DFT results

According to r2SCAN with dielectric-dependent hybrid r2SCAN band edges, amorphous SiO2 on In0.25Al0.75N(0001) (remark: a learned potential made the glass; this method missed its lab check) has a VBO (barrier for holes from In0.25Al0.75N into SiO2) of 1.79 eV and an E_c(SiO2) − E_v(In0.25Al0.75N) of 7.88 eV.

At the r2SCAN with HSE06 band edges level, Zn3Ti on amorphous HfO2 (remark: a learned potential made the glass; doubtful) shows a barrier height Φ_Bp of 4.148 eV.

At the r2SCAN with hybrid band edges level, amorphous P2Ti2O9 on GaN (remark: a learned potential made the glass) shows a VBO (barrier for holes from GaN into P2Ti2O9) of 1.434 eV.

According to r2SCAN with hybrid band edges, amorphous Si0.9Ta0.1O1.25N0.53 on top of 4H-SiC (remark: a learned potential made the glass) has a VBO (barrier for holes from 4H-SiC into Si0.9Ta0.1O1.25N0.53) of 1.155 eV.